Calculated properties

Within r²SCAN on HSE06 geometries, a Si–Si defect pair (Si_Hf–Si_Hf) in hafnium dioxide (HfO₂) in Pca2₁ (charge +1, spin 1/2, about C1 symmetry, nucleus: Hf with 7 O at 2.04 to 2.32 Å, 2.32 Å from the atom with the most spin) (remark: a lower, rearranged state exists; the electron may be partly the host's own; the isotropic part lacks core polarization) is found to have an isotropic hyperfine coupling constant of ¹⁷⁷Hf of -10.5 MHz and a ¹⁷⁷Hf anisotropic hyperfine parameter b (A∥ = a + 2b) of -0.49 MHz.
Within PBEsol ΔSCF on r²SCAN geometries, a Sn–N defect pair (Sn_C–N_C) in carbon (C) in Fd-3m (charge -1, atom: N with 2 C at 1.35 Å and 1 Sn at 1.84 Å, part of the defect) (remark: such values missed their lab check; one k-point can split like atoms by about 0.3 eV) is found to have a N 1s XPS chemical shift vs. N on the C site (q = +1) of -7.04 eV.
Within ωB97X-D3(BJ), the product complex of the gas-phase ligand exchange Ti(CH3)2Br2 + Al(CH3)3 → Ti(CH3)3Br + Al(CH3)2Br (singlet) is found to have a distance between the Al and Br atoms that become bonded in the reaction of 2.42 angstrom and a Mayer bond order of the Al–Br bond formed in the reaction of 0.63.
C on O's site with added H near the interface of amorphous HfO2 on amorphous InGa3Zn2O8 (6.8 Å into the amorphous InGa3Zn2O8 from interface 2) was studied in TASK (remark: one site in one model; a metastable level in HSE06; the glass itself may hold the carrier; includes a wider rearrangement of the stack; the same calculation in HSE06 missed its lab check), where its defect level (+2/+1) above EV of a-InGa₃Zn₂O₈ equals 0.63 eV and its defect level (+1/0) above EV of a-InGa₃Zn₂O₈ equals 2.07 eV.
a cluster of 5 In atoms on the bare GaAs(110) surface (lowest form found, unreacted with the surface) was studied in PBEsol (remark: the same calculation in r2SCAN+rVV10 missed its lab check; a larger cell may hold a lower, longer shape), where its energy per atom to break the cluster up completely into isolated adatoms on the surface equals 0.37 eV, its detachment energy of one atom to an isolated adatom equals 0.54 eV, its Eb/n relative to isolated gas-phase atoms (positive = bound) equals 2.44 eV and its dissociation energy into adsorbed 3-atom and 2-atom clusters equals 0.65 eV.
H_i near the o-HfO₂(100)/a-SiO₂ interface (0.9 Å into the amorphous SiO2 from interface 1, bonded to 1 O at charge +1, bonded to 1 Si at charge -1) was studied in HSE06 (remark: one site in one model; shallow levels aren't counted), where its stable charge state (EF at VBM of orthorhombic HfO₂) equals 1 e and its lowest-energy charge state with the Fermi level at the conduction-band minimum of orthorhombic HfO₂ equals -1 e.
B-substituted In₂O₃ (Ia-3, 3.12% of In atoms replaced, dopant density 9.5×10²⁰ cm⁻³) (periodic array of neutral dopants, site beside 6 O, at the undoped r2SCAN lattice, site symmetry 1, no spin-orbit coupling) was studied in TASK on r²SCAN geometries (remark: not checked against measurements; another form is close in energy, and other methods may prefer it), where its conduction band velocity renormalization v/v_undoped at the nominal Fermi level for one electron per dopant (corrected for Brillouin-zone folding) equals 0.97, its unfolded conduction-band spectral weight at the Fermi level expected for one electron per dopant equals 92 %, its B-projected weight of the conduction band at the EF expected for one electron per dopant equals 0.3 % and its replaced-atom character of the undoped conduction band at the energy corresponding to a filling of one electron per dopant equals 1.7 %.
a Si dangling bond (backed by three C) with N in place of the Si near the interface of SiO2 on the polar faces of 4H-SiC (model 3) (0.7 Å into the 4H-SiC from interface 1, the Si face, (0001), of 4H-SiC against SiO2) was studied in HSE06 (remark: one site in one model), where its net spin polarization N↑ − N↓ in charge state 0 equals 0.00 μB, its distance from the N atom to its nearest bonded neighbor, C, in the 0 charge state equals 1.555 angstrom and its atomic charge of N in the intrinsic atomic orbital basis, charge state 0 equals -0.27 e.
a Si dangling bond (backed by two Si and one O) with added NH2 near the interface of HfO2 on Si(001) (0.6 Å into the Si from interface 2, the lower (001) face of Si against HfO2) was studied in r2SCAN (remark: one site in one model; the passivant also bonds to other atoms; its depth differs with its charge; this method missed its lab check), where its nitrogen-hydrogen bond length, charge state 0 equals 1.016 angstrom, its harmonic N–H stretching wavenumber in charge state 0 equals 3502 cm⁻¹, its fundamental N-H stretch frequency (anharmonic), charge state 0 equals 3354 cm⁻¹, its harmonic N-D bond-stretching wavenumber, charge state q = 0 equals 2559 cm⁻¹ and its N-D local vibrational mode (LVM) frequency with anharmonic correction, charge state 0 equals 2479 cm⁻¹.
the aqueous conversion of [Hg(NH2OH)2(H2O)3]²⁺ (distorted square pyramidal, singlet, ligand bound by 2 amine N, protonated at O on N ×2) to [Hg(NH2OH)2(H2O)]²⁺ (T-shaped, singlet, ligand bound by 2 amine N, protonated at O on N ×2) (balanced by liquid water; ligand, in any protonation state: hydroxylamine) was studied in LC-ωPBE-D3(BJ)/SMD//B3LYP-D4 with no outer waters (remark: not checked against measurements), where its standard free energy change ΔG° at 25 °C equals 9.5 kJ mol⁻¹.
rutile TiO2 with 2 Ga for Ti and 1 O vacancy in 8 formula units (lowest arrangement found, (101) film clamped to the lattice of IrO2, space group P1, the ideal rutile cell's axes) was studied in LDA (remark: not checked against measurements; for one orientation of the dopants; the film keeps a shear from its dopants' order; undoped rutile TiO2 comes out much too soft; includes local shifts around the defects), where its polarization estimated from nominal ionic charges equals 11.4 μC/cm2.
Vacancy-mediated Sc diffusion in rhodium aluminide (RhAl) in Pm-3m (on Rh's site, paired with a vacancy of Rh) was studied in PBEsol on r²SCAN geometries (remark: not checked against measurements; an upper bound; activation energies built on it missed their lab check), where its activation energy for migration in three dimensions equals 3.77 eV and its energy of the highest solute–vacancy exchange transition state above the lowest-energy solute–vacancy pair equals 1.81 eV.